{"formula": "alpha-quartz SiO2", "sg": "P3221", "case": "Sn on Si's site next to interstitial O, charge +1, spin 1/2, about C1 symmetry, nucleus: O with 1 O at 1.32 Å and 1 Si at 1.74 Å, 1.32 Å from the atom with the most spin", "xc": "r²SCAN on HSE06 geometries", "remark": "in a test radical the isotropic part was over 25% off the all-electron value", "isotropic ¹⁷O hyperfine coupling a [MHz]": -52.9, "axial ¹⁷O hyperfine coupling b (A∥ = a + 2b) [MHz]": -72.5}
{"formula": "monoclinic hafnium dioxide", "case": "interstitial Co, charge +2, spin 1/2, about Ci symmetry, nucleus: O with 1 Co at 1.89 Å and 3 Hf at 2.15 to 2.22 Å, 1.89 Å from the atom with the most spin, mean of 2 alike", "xc": "DD-PBE0 on HSE06 geometries", "isotropic ¹⁷O hyperfine coupling a [MHz]": 0.47, "axial ¹⁷O hyperfine coupling b (A∥ = a + 2b) [MHz]": 1.98, "quadrupole coupling eQVzz/h of ¹⁷O [MHz]": -3.75, "net spin on the atom (in its Voronoi cell) [electrons]": -0.018}